Computed values

Mg2ZrSnO6 (space group R3, rhombohedral) | hybrid DFT (HSE06) | heat of formation: -2.7 eV/atom
MgZrPdIn (space group F-43m, cubic) | DFT (PBEsol) | heat of formation: -0.4 eV/atom
Hf4N2AsS (space group P-6m2, hexagonal) | DFT (PBEsol) | heat of formation: -1.5 eV/atom
Sr2HfBiO6 (space group P21/c, monoclinic) | mBEEF (remark: doubtful: it includes the strain energy of another functional's geometry) | heat of formation: -2.8 eV/atom
Ba2Sb3AsP2 (space group P1, triclinic) | DFT (PBEsol) | heat of formation: -0.5 eV/atom
WRuCu (space group I4mm, tetragonal) | AM05 | heat of formation: 0.2 eV/atom
NbInF3 (space group Pm-3m, cubic) | r2SCAN+rVV10 (remark: doubtful: it includes the strain energy of another functional's geometry) | heat of formation: -1.9 eV/atom
KAuSe (space group P4/nmm, tetragonal) | MS2 (remark: doubtful: it includes the strain energy of another functional's geometry) | heat of formation: -0.5 eV/atom
Ba3SiS (space group Imma) | hybrid DFT (HSE06) | heat of formation: -1.0 eV/atom
FeCo2Pt5Ni2 (space group P2/m) | hybrid DFT (HSE06) | heat of formation: -0.5 eV/atom
CoNi2Pd2 (space group I4/mmm, tetragonal) | MACE-MPA-0 (machine-learned potential) | heat of formation: 0.0 eV/atom
SnZnGe2O6 (space group R3, rhombohedral) | MS2 (remark: doubtful: it includes the strain energy of another functional's geometry) | heat of formation: -1.6 eV/atom